Within r2SCAN meta-GGA, γ-MoC (ε_biax = +3% in the (10-10) plane, all other strains zero) (remark: without LO-TO splitting) is found to have an ω_max(Γ) of 547 cm^-1.
trigonal SrMgZn2Ga2 (P-3m1, trigonal) was studied in r2SCAN meta-GGA, where its formation energy per atom equals -0.3 eV/atom.
Cs2TlCl3 (Immm) (+0.75% biaxial strain in the (001) plane) was studied in HSE06 hybrid DFT (remark: without LO-TO splitting), where its ω_max(Γ) equals 121 cm^-1.
Within HSE06 hybrid DFT, rhombohedral Ba4MgSe5 (R-3m, rhombohedral) is found to have a cell volume per atom of 33 A^3/atom.
Within r2SCAN meta-GGA, orthorhombic WP (+4.5% isotropic strain within the (001) plane) (remark: without LO-TO splitting) is found to have an ω_max(Γ) of 406 cm^-1.
Within HSE06 hybrid DFT, KLa2RuO6 (C2/m) (remark: not the ground state) is found to have a formation energy per atom of -2.3 eV/atom.
Within HSE06 hybrid DFT, hexagonal Cr2N (P6_3/mmc, hexagonal) is found to have a calculated E_gap of 0.0 eV. As measured, Cr2N (P-31m) has a band gap of 0 eV (metallic, no gap).
Within MS1, cubic IrPtGe (F-43m, cubic) is found to have a formation energy per atom of -0.3 eV/atom.
rhombohedral MgY2HfO6 (R-3, rhombohedral) was studied in r2SCAN meta-GGA, where its volumetric mass density equals 6.381 g cm⁻³, its avg. NN distance r_NN equals 2.100 Å, its unit cell dimension a equals 5.594 Å, its unit cell dimension c equals 13.73 Å and its average distance from the Y site to its 3 nearest neighbors equals 2.214 Å.
CsNaCdO2 (C2/m) was studied in B3LYP (remark: without LO-TO splitting), where its ω_max(Γ) equals 445 cm^-1.
Within HSE06 hybrid DFT, tetragonal Cd2SeTe (I-42d, tetragonal) (at 2 gigapascals) (remark: without LO-TO splitting) is found to have an ω_max(Γ) of 191 cm^-1.
orthorhombic GaSc2AlN4 (Pmmm, orthorhombic) was studied in HSE06 hybrid DFT, where its lowest zone-centre optic mode frequency (negative when imaginary) equals 57.38 cm^-1.